Calculated properties

Q: What does DFT (PBE) give for magnesium zirconate [C2/m]?
A: The volume is 13.2 Å³/atom.

Task: estimate the MACE-MPA-0 (machine-learned potential) result for CuAu-ordered GaAlAs2.
Answer: volume 23.6 Å³/atom

Q: What does PBE+D3 give for In3Al2As4Sb [R3m]?
A: The volume is 27.9 Å³/atom.

Task: estimate the DFT (PBE) result for Fe2PtNi5 [Pmmm] (-3% biaxial strain in the (001) plane).
Answer: volume 11.5 Å³/atom

Q: What does rev-vdW-DF2 give for CuSnO2 [P4mm] (at 2 GPa)?
A: The volume is 14.4 Å³/atom.

Q: What does DFT-LDA give for ScTlS2 [P63/mmc] (-1% biaxial strain in the (10-10) plane)?
A: The volume is 21.2 Å³/atom.

Task: estimate the PET-OMat-S (machine-learned potential) result for Pb2FeCoO6 [Fm-3m] (at 12 GPa).
Answer: volume 10.8 Å³/atom

Task: estimate the DFT (PBE) result for Hf2V2CN3 [C2/m] (+3% biaxial strain in the (100) plane).
Answer: volume 10.8 Å³/atom